VCr<sub>2</sub>CAs in Cmcm, No. 63 was studied in r2SCAN, where its formation energy equals -0.3 eV per atom.
the Cr<sub>5</sub>Si<sub>3</sub> (10-10) surface in P6<sub>3</sub>/mcm, No. 193 was studied in PBEsol, where its work function equals 4.9 eV.
Ti<sub>5</sub>VCrBi in Pmm2, No. 25 was studied in PBEsol, where its bulk modulus equals 123 GPa.
FeRu2B in P-6m2 was studied in r2SCAN, where its volume equals 12 Å³ per atom.
Within r2SCAN+rVV10, Ni<sub>2</sub>Ir<sub>2</sub>S<sub>5</sub> in P6<sub>3</sub>/mmc, No. 194 is found to have a density of 7.82 g/cm³, an energy above competing phases of 178 meV/atom, a cohesive energy of 4.82 eV/atom and a states at Fermi level of 0.37 per eV per atom.
The (0001) surface of WRu3 in P-6m2 was studied in r2SCAN, where its surface energy equals 2.4 J/m².
Within r2SCAN+rVV10, GeTeS in Pmmn, No. 59 is found to have a density of 4.72 g/cm³, an energy above competing phases of 115 meV/atom, a cohesive energy of 3.32 eV/atom and a states at Fermi level of 0.29 per eV per atom. In the lab, GeTeS (α) shows a density of 5.1 g/cm³.
Within r2SCAN0, Ca<sub>7</sub>La<sub>2</sub>SmLuO<sub>9</sub> in Cmmm, No. 65 (remark: 4f levels left out) is found to have a calculated band gap of 0.0 eV.
Within r2SCAN, the (112) surface of Ba(O2)Cl in P-4m2 is found to have an ionization energy of 4.6 eV.
Within r2SCAN+rVV10, NiBBi in P-1 is found to have a volume of 17 Å³ per atom.
the Th<sub>2</sub>NiP<sub>2</sub> (10-12) surface in P6<sub>3</sub>/mmc, No. 194 (non-spin-polarized) was studied in r2SCAN, where its work function equals 2.9 eV.
Within r2SCAN, CaTi2Te5 in P21/m is found to have a formation energy of -1.0 eV per atom.
MgGe(BO3)2 in R-3 was studied in r2SCAN, where its shear modulus equals 107 GPa and its Young's modulus equals 265 GPa.
RuNb<sub>2</sub>O<sub>5</sub> in C2/m, No. 12 was studied in r2SCAN, where its formation energy equals -2.5 eV per atom.
Sc<sub>6</sub>Ge in C2/c, No. 15 was studied in r2SCAN, where its volume equals 23 Å³ per atom.
MnV<sub>4</sub>O<sub>5</sub> in C2/m, No. 12 was studied in r2SCAN+U, where its magnetic moment equals 0.0 μB per atom.
Within r2SCAN+U+rVV10, Ba4ZnScOsMoO12 in P63mc is found to have a volume of 14 Å³ per atom.
AgBiTeSe in Pnma, No. 62 was studied in r2SCAN+rVV10, where its volume equals 30 Å³ per atom.
Within r2SCAN+U, NiSc<sub>2</sub>O<sub>4</sub> in P2<sub>1</sub>/c, No. 14 is found to have a volume of 11 Å³ per atom.
KNbF<sub>6</sub> in Fm-3m, No. 225 was studied in HSE06, where its calculated least direct gap equals 7.75 eV.
Within r2SCAN, NaLi3Hg2O4 in C222 is found to have a volume of 16 Å³ per atom.
Within r2SCAN, U<sub>2</sub>TiC<sub>2</sub> in I4/mmm, No. 139 is found to have a magnetic moment of 0.0 μB per atom.
the W<sub>2</sub>O<sub>5</sub>I<sub>2</sub> (100) surface in C2/c, No. 15 was studied in r2SCAN+D4, where its surface energy equals 0.1 J/m².
Y<sub>2</sub>Si in P4/nmm, No. 129 was studied in r2SCAN, where its formation energy equals -0.6 eV per atom.